Calculated properties

Ta at the coincidence interface of Ru(0001) with Si-terminated 3C-SiC(111), one solute atom per 0.76 nm², matched at 4:3 surface cells, rotated by 30°, SiC strained by 1.4% and 1.4% by RPBE (remark: the same calculation in r2SCAN missed its lab check; an idealized interface, with no sites tried inside the SiC; a lower, rearranged form on a fracture surface isn't counted) → Δ(2γ_int) per solute atom in the Rice-Wang model, solute on the Ru fracture surface (negative = embrittling) 0.47 eV
reaction Nb(N(CH3)2)5(g) + 2 SiHCl3(g) → NbSi2(s) + 5 CH3NCH2(g) + 1/2 H2(g) + 6 HCl(g) by ωB97M(2) with measured sublimation enthalpies and rev-vdW-DF2's formation energy of the solid (remark: the same calculation in ωB97M-V missed its lab check) → heat of reaction at 298 K (ΔH) 8.32 eV
gas-phase reaction [CaI2]2 → 2 CaI2 by a collision-limit estimate on ωB97M(2)//PBE0-D3(BJ) (remark: not checked against measurements) → log10 of the upper limit to the high-pressure-limit rate constant (s⁻¹) at 200 °C -3.9, log10 of the upper limit to the high-pressure-limit rate constant (s⁻¹) at 300 °C -0.2, log10 of the upper limit to the high-pressure-limit rate constant (s⁻¹) at 400 °C 2.4
amorphous In-Ga-Zn oxide (In:Ga:Zn = 10:1:1), In atom (bonded to 6 O; 3.54 Å from the defect) at an O vacancy holding one H (charge -1; as H on metal; the missing O was bonded to 4 In; nearest metals In at 2.2 Å, In at 2.2 Å, In at 2.2 Å, In at 2.3 Å and In at 3.6 Å) by DFT (r2SCAN) (remark: not checked against measurements; a learned potential made the glass; it may ionize in a larger cell; metals trap two of the electrons, and in HSE06 such forms are almost never as stable as charge +1; without the cell's charged background, about 0.2 eV higher per unit of positive charge; with the core hole its sign may differ) → initial-state In 1s core-level binding energy shift relative to the In average in the defect-free film -0.50 eV, In 1s binding energy shift in the initial-state approximation, relative to the same atom without the defect 0.04 eV
CoSi (P213, no. 198), glide by [110] on the (001) slip plane, slip between atomic layers separated by 1.28 Å by LDA on r²SCAN geometries (remark: not checked against measurements) → γ_us (normal relaxation only) 2999 mJ/m²
amorphous In-Ga-Zn-O (In:Ga:Zn = 1:2:1), O atom (bonded to 1 In, 1 Ga and 1 Zn; 3.45 Å from the defect) at interstitial H (charge -1; as H on metal; nearest metals Zn at 1.8 Å, In at 1.9 Å, Zn at 2.8 Å, Ga at 3.0 Å and Zn at 3.2 Å) by HSE06 on r²SCAN geometries (remark: such values missed their lab check; a learned potential made the glass; usually not the lowest form at this charge; includes a lasting rearrangement of the glass) → ¹⁷O quadrupolar coupling constant C_Q 5.23 MHz
one K atom on free-standing pristine monolayer 1T-ZrS2, where it lands, in a periodic sheet of 48 atoms by r²SCAN+rVV10 (remark: the spin state depends on the k-mesh) → energy of the highest occupied state referenced to the atom-side vacuum level -4.18 eV, E_LUMO − E_vac (atom side) -4.10 eV
β-phase Si3N4(0001) with 6.0 NH2 and 6.0 NH per square nanometre and GaCl3 adsorbed on it, molecularly adsorbed at 0.67 per nm² by RPBE-D3//r²SCAN+rVV10 (remark: not checked against measurements; counts from the monomer, though the vapour can be largely dimers) → adsorption energy (negative if bound) -1.90 eV
uncovered amorphous Al2O3 surface, reaction Al(acac)* + Hacac(g) → Al(acac)2* + H* (on O) at a top Al atom (originally bonded to 3 O), cell area 1.11 nm² by RPBE//r²SCAN+rVV10 (remark: not checked against measurements; a state may be metastable; one patch of a glass that a learned potential made) → ligand uptake energy (negative = exothermic) -0.36 eV
hexagonal GaN, antisite Ga on the N sublattice (Ga(N)), charge +3, spin 1/2, about Cs symmetry, nucleus: Ga with 3 N at 1.85 to 1.99 Å and 1 Ga at 2.39 Å, 2.39 Å from the atom with the most spin, mean of 2 alike by DD-PBE0 on HSE06 geometries (remark: this charge is never the stable one; the isotropic part lacks core polarization) → ⁶⁹Ga isotropic hyperfine coupling 50.6 MHz, axial hyperfine coupling constant b of ⁶⁹Ga (with A∥ = a + 2b) 17.4 MHz
Nb on Se's site in free-standing monolayer 2H-WSe2 by hybrid DFT (HSE06) (remark: a lower bound, as the guest's own compounds aren't counted; not checked against measurements) → formation energy of the neutral defect under W-rich conditions, with μ_Nb referenced to bcc Nb 3.24 eV, formation energy of the neutral defect under Se-rich conditions, with μ_Nb referenced to bcc Nb 4.21 eV
Mo(110) with half a monolayer of O adsorbed at three-fold hollows in a (2×1) pattern, C atom (bonded to 2 H, C and Al; C-C 1.53 Å, C-Al 1.97 Å) of intact adsorbed AlEt3, 0.89 nm⁻² coverage by r²SCAN ΔSCF on r²SCAN+rVV10 geometries (remark: its lab check passed, but had no case like this; at best metastable, as a reacted form is lower) → binding energy E_b of the carbon 1s level with respect to the Fermi energy after calibration to one experimental line 283.17 eV
gaseous SnCl2(OtBu), name: (tert-butoxo)dichlorotin by PBE0-D3(BJ)//ωB97X-D3(BJ) (remark: not checked against measurements) → VIE 8.83 eV, vertical EA 2.79 eV, adiabatic EA 3.63 eV, anion vertical detachment energy 4.22 eV
free pair of neutral cobalt and rhodium atoms, lowest state found, V(r)/(Z_1Z_2e²/4πε_0r) by scalar-relativistic r²SCAN (remark: not checked against measurements; r2SCAN's free Co atom has a configuration that isn't the lowest in CCSD(T)) → interatomic screening function at 1.5 Å separation 0.000540, interatomic screening function at 1.6 Å separation 0.000226, interatomic screening function at 1.8 Å separation -0.000153, interatomic screening function at 2 Å separation -0.000292
SiO2(101) surface (α-cristobalite) bearing 4.9 OH/nm² as single silanols, reaction O-Mo(NMe2)3* + H2O → O-Mo(NMe2)2(OH)* + HNMe2 (co-reactant's ligand exchange; following O-H* + Mo(NMe2)4 → O-Mo(NMe2)3* + HNMe2; the grafted Mo is bonded to one O of the surface), surface supercell of 1.63 nm² by transition-state theory on r²SCAN+rVV10 (remark: this method missed its lab check on barriers; a lower path may exist; the products lie above the transition state) → log10 r (r in s⁻¹ per free site), from the gas phase at 1 Torr and 300 °C 4.7, log10 r (r in s⁻¹ per free site), from the gas phase at 1 Torr and 400 °C 4.2, log10 k (s⁻¹) for barrier crossing from the adsorbed state, 100 °C 9.6, log10 k (s⁻¹) for barrier crossing from the adsorbed state, 200 °C 10.1, log10 k (s⁻¹) for barrier crossing from the adsorbed state, 300 °C 10.3, log10 k (s⁻¹) for barrier crossing from the adsorbed state, 400 °C 10.5
polar dissociation of [TaF5]2(g) into TaF5⁺ and TaF5⁻ by electron impact by ωB97M-V//ωB97X-D3(BJ) (remark: not checked against measurements) → minimum energy thermochemically required for the reaction at 0 K 13.37 eV
Lu2Pd2Pb (P4/mbm, no. 127), r2SCAN-optimized geometry by r²SCAN + SOC → resistivity–mean free path product for transport along a, constant-λ approximation 19.8 ×10⁻¹⁶ Ω m², resistivity–mean free path product for transport along c, constant-λ approximation 11.3 ×10⁻¹⁶ Ω m², resistivity-mean free path product ρλ in the constant-λ approximation (from the orientationally averaged conductivity) 15.8 ×10⁻¹⁶ Ω m²
wurtzite ZnO (P63mc), N on O's site next to interstitial H, charge +1, spin 1/2, about Cs symmetry, nucleus: O with 4 Zn at 1.89 to 2.00 Å, 3.21 Å from the atom with the most spin by hybrid DFT (HSE06) → isotropic hyperfine interaction with the oxygen-17 nucleus -6.09 MHz, ¹⁷O anisotropic HFCC A_aniso (A∥ = A_iso + 2A_aniso) -7.67 MHz, eQV_zz/h at the ¹⁷O nucleus -0.78 MHz, quadrupole asymmetry parameter 0.74, Voronoi spin population of the atom 0.042 electrons, net s-electron spin within the atom's projector augmented-wave sphere 0.001 electrons
elementary step CH3* → CH2* + H* on the Al-terminated (110) surface of γ-TiAl by optB88-vdW//rev-vdW-DF2 (remark: the same calculation in rev-vdW-DF2 missed its lab check) → transition-state energy relative to the adsorbed reactant 0.97 eV
La3Cu4P4O2 (I4/mmm), r2SCAN structure by r²SCAN + SOC → average carrier speed at the Fermi level 4.83 ×10⁵ m/s
AlH(CH3)2Cl* + TaCl4* → Al(CH3)2Cl* + TaHCl4* on Al3Ta(110) (Al termination) by harmonic transition-state theory on rev-vdW-DF2 (remark: this method missed its lab check on barriers; the barrier may be too low, as DFT didn't follow the whole path; a much lower path may exist) → log10 of the reverse reaction rate per site in s⁻¹ at unit coverages and 300 °C 1.2
gaseous InH2Et, name: ethyldihydridoindium by B2GP-PLYP-D3(BJ)//ωB97X-D3(BJ) (remark: not checked against measurements) → VIE 9.22 eV, adiabatic IP 8.14 eV, vertical EA 0.09 eV, adiabatic EA 0.38 eV, anion vertical detachment energy 1.05 eV
gaseous Ga(NEt2), name: (diethylamido)gallium by ωB97M-V//ωB97X-D3(BJ) → change in cation energy upon geometry optimization from the neutral structure -0.48 eV
Si(100)-(2×1), with one H on each dimer atom, C atom (in C2H4O2; bonded to 2 O and C, and to Si of the surface) of reacted acetic acid (inserted into a surface Si-Si bond), coverage 0.85 per nm² by r²SCAN on r²SCAN+rVV10 geometries (remark: other products may be lower) → Q_Bader of C (ground state) 0.49 e, final-state partial charge on C from Bader analysis, including the charge of the core hole -0.25 e, screening electrons gained by the adsorbate with the core hole (Bader count, which overstates charge transfer) 0.36